Computed values

PBEsol run on Hg2Zn3Te5 in #8 (remark: without LO-TO splitting) finished: highest phonon wavenumber at q = 0 (without LO–TO splitting) = 182 cm^-1